{"compound": "beta-gallia", "space_group": "C2/m", "system": "defect pair of a substitutional Ca impurity at the Ga site and a substitutional Si impurity at the Ga site, charge +1, spin 1/2, on the Ga site with 4 O at a mean 1.84 Å and the Ga site with 6 O at a mean 2.00 Å, about C1 symmetry, nucleus: Ga with 6 O at 1.93 to 2.06 Å, 2.06 Å from the atom with the most spin", "method": "DFT-HSE06", "remark": "the isotropic part lacks core polarization", "isotropic hf interaction constant a of ⁶⁹Ga [MHz]": -46.2, "anisotropic part (A∥ − a_iso)/2 of the ⁶⁹Ga hyperfine interaction [MHz]": -0.64}
{"compound": "wurtzite gallium(III) nitride", "system": "substitutional Hg impurity at the Ga site, charge 0, spin 1/2, about Cs symmetry, nucleus: Ga with 4 N at 1.93 to 1.94 Å, 1.94 Å from the atom with the most spin, mean of 2 alike", "method": "DFT-HSE06", "remark": "the isotropic part lacks core polarization", "isotropic hf interaction constant a of ⁶⁹Ga [MHz]": -88.0, "anisotropic part (A∥ − a_iso)/2 of the ⁶⁹Ga hyperfine interaction [MHz]": 0.89}
{"compound": "zinc-blende GaP", "space_group": "F-43m", "system": "Cu on Ga's site, charge 0, spin 1, about C3v symmetry, nucleus: Ga with 4 P at 2.36 to 2.38 Å, 3.81 Å from the atom with the most spin, mean of 6 alike", "method": "r²SCAN on HSE06 geometries", "remark": "sensitive to the k-mesh; the isotropic part lacks core polarization; in a test radical the isotropic part was over 25% off the all-electron value", "isotropic hf interaction constant a of ⁶⁹Ga [MHz]": -8.10, "anisotropic part (A∥ − a_iso)/2 of the ⁶⁹Ga hyperfine interaction [MHz]": 2.63}
{"compound": "ZB gallium(III) arsenide", "system": "defect pair of a substitutional Si impurity at the Ga site and a Ga vacancy defect, charge 0, spin 1, about C1 symmetry, nucleus: Ga with 4 As at 2.45 to 2.47 Å, 2.45 Å from the atom with the most spin", "method": "DFT-HSE06", "remark": "the ground state is unsure; the isotropic part lacks core polarization", "isotropic hf interaction constant a of ⁶⁹Ga [MHz]": -29.3, "anisotropic part (A∥ − a_iso)/2 of the ⁶⁹Ga hyperfine interaction [MHz]": 2.34}